We ran r2SCAN on trigonal CuIn2SnBi (P3m1) and found that its volume is 25.7 Å³/atom.